Calculated properties

Task: estimate the DFT-LDA result for the (0 1 0) surface plane of ordered Sb₂S₁.₅Te₁.₅ (C2/m, #12) (d_slab = 6.1 Å).
Answer: average nearest-neighbor distance 2.601 Å, film thickness measured between the outermost atomic centers 4.101 Å and shortest interatomic distance d_min 2.412 Å

Q: What does DFT (PBEsol) give for the (1 0 0) surface plane of marcasite-type RuAs₂ (Pnnm, #58) (d_slab = 5.4 Å)?
A: The average nearest-neighbor distance is 2.357 Å, the film thickness measured between the outermost atomic centers is 4.492 Å and the shortest interatomic distance d_min is 2.346 Å.

Q: What does PBE+D3(BJ) give for a sheet of SnSSe (C2/m) (1 layer)?
A: The average nearest-neighbor distance is 2.629 Å, the vertical distance between the top and bottom atoms is 3.248 Å, the a-axis lattice constant is 3.748 Å and the unit-cell edge length b is 6.474 Å.

Q: What does DFT (PBE) give for the (1 1 0) surface plane of B2 AlRu (Pm3̄m, #221) (d_slab = 8.5 Å)?
A: The average nearest-neighbor distance is 2.589 Å, the film thickness measured between the outermost atomic centers is 6.338 Å and the shortest interatomic distance d_min is 2.584 Å.

Task: estimate the DFT (PBEsol) result for the (10-10) surface of NiAs-type PtSn (P63/mmc) (10.7 Å film).
Answer: average nearest-neighbor distance 2.699 Å, film thickness measured between the outermost atomic centers 9.237 Å and shortest interatomic distance d_min 2.684 Å

Task: estimate the DFT (PBE) result for the (1 1 1) surface plane of Al₃Ni (Pm3̄m, #221) (d_slab = 11.1 Å).
Answer: average nearest-neighbor distance 2.608 Å, film thickness measured between the outermost atomic centers 8.963 Å and shortest interatomic distance d_min 2.527 Å

Q: What does DFT (PBEsol) give for the (112̄0) surface plane of AgInTe₂ (R3m, #160) (d_slab = 4.4 Å)?
A: The average nearest-neighbor distance is 2.829 Å, the film thickness measured between the outermost atomic centers is 3.551 Å and the shortest interatomic distance d_min is 2.792 Å.

Task: estimate the DFT (PBE) result for the (1 0 0) surface plane of ordered ZnS₀.₄Se₀.₄Te₀.₂ (I4̄m2, #119) (d_slab = 6.1 Å).
Answer: average nearest-neighbor distance 2.398 Å, film thickness measured between the outermost atomic centers 4.729 Å and shortest interatomic distance d_min 2.316 Å

Q: What does DFT (PBEsol) give for the (0001) surface plane of α-Ga₂O₃ (R3̄c, #167) (d_slab = 13.5 Å)?
A: The average nearest-neighbor distance is 1.896 Å, the film thickness measured between the outermost atomic centers is 11.37 Å and the shortest interatomic distance d_min is 1.782 Å.

Q: What does DFT (PBEsol) give for the (112̄0) surface plane of Cs₂GeCS (P6̄m2, #187) (d_slab = 7.1 Å) (remark: doubtful: the cells may differ in a second way, such as a distortion that only some of them made, so their differences needn't come from the stated change)?
A: The average nearest-neighbor distance is 2.760 Å, the film thickness measured between the outermost atomic centers is 8.484 Å and the shortest interatomic distance d_min is 1.816 Å.

Q: What does DFT (PBEsol) give for the (1 1 0) surface plane of Li₂AgAl (F4̄3m, #216) (d_slab = 8.8 Å)?
A: The average nearest-neighbor distance is 2.620 Å, the film thickness measured between the outermost atomic centers is 6.742 Å and the shortest interatomic distance d_min is 2.557 Å.

Task: estimate the DFT (PBE) result for the (010) surface of MnCoP (Pnma) (6.9 Å film).
Answer: average nearest-neighbor distance 2.252 Å, film thickness measured between the outermost atomic centers 5.322 Å and shortest interatomic distance d_min 2.170 Å

Task: estimate the DFT (PBEsol) result for the (1 1 0) surface plane of TiRhCoAl (P4mm, #99) (d_slab = 6.4 Å).
Answer: average nearest-neighbor distance 2.470 Å, film thickness measured between the outermost atomic centers 4.406 Å and shortest interatomic distance d_min 2.358 Å

Task: estimate the DFT (PBE) result for the (112̄0) surface plane of HfMoN₂ (P6̄m2, #187) (d_slab = 5.9 Å).
Answer: average nearest-neighbor distance 2.094 Å, film thickness measured between the outermost atomic centers 4.574 Å and shortest interatomic distance d_min 2.017 Å

Q: What does DFT (PBEsol) give for the (1 0 1) surface plane of TlGaTe₂ (I4/mcm, #140) (d_slab = 5.3 Å)?
A: The average nearest-neighbor distance is 2.787 Å, the film thickness measured between the outermost atomic centers is 3.239 Å and the shortest interatomic distance d_min is 2.637 Å.

Task: estimate the PBE+D3(BJ) result for a 2D slab of FeNbSe₄ (Cm, #8) (layer number N = 1).
Answer: average nearest-neighbor distance 2.442 Å, vertical distance between the top and bottom atoms 3.406 Å, a-axis lattice constant 3.377 Å and unit-cell edge length b 5.560 Å

Q: What does DFT (PBEsol) give for a (101̄0) thin film of GaSb (~11 Å thick, outermost Sb replaced by As)?
A: The average nearest-neighbor distance is 2.536 Å, the vertical distance between the top and bottom atoms is 8.758 Å and the distance from a substituent to the closest unsubstituted atom of the slab is 2.378 Å.

Task: estimate the DFT (PBE) result for the (10-10) surface of wurtzite MgTe (P63mc) (12.0 Å film).
Answer: average nearest-neighbor distance 2.762 Å, film thickness measured between the outermost atomic centers 9.809 Å and shortest interatomic distance d_min 2.685 Å

Task: estimate the DFT-LDA result for the (112̄0) surface plane of Au₂AgSn (P6̄m2, #187) (d_slab = 6.2 Å).
Answer: average nearest-neighbor distance 2.703 Å, film thickness measured between the outermost atomic centers 4.207 Å and shortest interatomic distance d_min 2.684 Å

Q: What does DFT (PBE) give for the (1 1 1) surface plane of cubic BaCl₂ (d_slab = 12.8 Å)?
A: The average nearest-neighbor distance is 3.183 Å, the film thickness measured between the outermost atomic centers is 10.71 Å and the shortest interatomic distance d_min is 3.169 Å.

Task: estimate the r2SCAN meta-GGA result for the (100) surface of Hg2ZnTeS2 (Imm2) (8.6 Å film).
Answer: average nearest-neighbor distance 2.409 Å, film thickness measured between the outermost atomic centers 7.136 Å and shortest interatomic distance d_min 2.261 Å

Task: estimate the DFT-LDA result for the (1 1 0) surface plane of MoSi2-type Au₂Al (d_slab = 11.7 Å).
Answer: average nearest-neighbor distance 2.708 Å, film thickness measured between the outermost atomic centers 9.426 Å and shortest interatomic distance d_min 2.703 Å

Q: What does DFT-LDA give for the (11-20) surface of ferroelectric LiNbO3 (R3c) (10.1 Å film)?
A: The average nearest-neighbor distance is 1.868 Å, the film thickness measured between the outermost atomic centers is 9.457 Å and the shortest interatomic distance d_min is 1.761 Å.

Task: estimate the DFT (PBE) result for the (110) surface of WGeSi (I4mm) (11.6 Å film).
Answer: average nearest-neighbor distance 2.568 Å, film thickness measured between the outermost atomic centers 9.707 Å and shortest interatomic distance d_min 2.497 Å

Task: estimate the r2SCAN meta-GGA result for the (112̄0) surface plane of GaAlBAs₃ (P3m1, #156) (d_slab = 9.6 Å).
Answer: average nearest-neighbor distance 2.243 Å, film thickness measured between the outermost atomic centers 8.480 Å and shortest interatomic distance d_min 2.032 Å

Task: estimate the r2SCAN meta-GGA result for the (1 0 0) surface plane of SiC (C2/m, #12) (d_slab = 5.0 Å).
Answer: average nearest-neighbor distance 1.687 Å, film thickness measured between the outermost atomic centers 3.294 Å and shortest interatomic distance d_min 1.505 Å

Q: What does DFT (PBE) give for a 2D slab of HfSnSe₂S₂?
A: The average nearest-neighbor distance is 2.609 Å, the vertical distance between the top and bottom atoms is 3.269 Å, the a-axis lattice constant is 7.435 Å, the unit-cell edge length b is 7.546 Å, the avg. distance from S to its 3 NNs is 2.595 Å and the avg. distance from Se to its 3 NNs is 2.715 Å.

Q: What does DFT (PBEsol) give for the (112̄0) surface plane of PbSnSSe (P3m1, #156) (d_slab = 4.1 Å)?
A: The average nearest-neighbor distance is 2.679 Å, the film thickness measured between the outermost atomic centers is 1.887 Å and the shortest interatomic distance d_min is 2.664 Å.

Task: estimate the DFT (PBEsol) result for a (001) thin film of Zr₂Ag (~12 Å thick, outermost Zr replaced by Hf).
Answer: average nearest-neighbor distance 2.944 Å, vertical distance between the top and bottom atoms 9.610 Å and distance from a substituent to the closest unsubstituted atom of the slab 2.922 Å

Q: What does DFT (PBEsol) give for the (1 0 0) surface plane of CaPd₂Si₂ (I4/mmm, #139) (d_slab = 8.3 Å)?
A: The average nearest-neighbor distance is 2.517 Å, the film thickness measured between the outermost atomic centers is 6.456 Å and the shortest interatomic distance d_min is 2.366 Å.

Q: What does DFT (PBE) give for the (112̄0) surface plane of ordered ZnSe₀.₅Te₀.₅ (R3m, #160) (d_slab = 8.4 Å)?
A: The average nearest-neighbor distance is 2.488 Å, the film thickness measured between the outermost atomic centers is 7.069 Å and the shortest interatomic distance d_min is 2.422 Å.

Task: estimate the DFT (PBE) result for the (11-20) surface of CoPd (R-3m) (4.0 Å film).
Answer: average nearest-neighbor distance 2.477 Å, film thickness measured between the outermost atomic centers 2.730 Å and shortest interatomic distance d_min 2.216 Å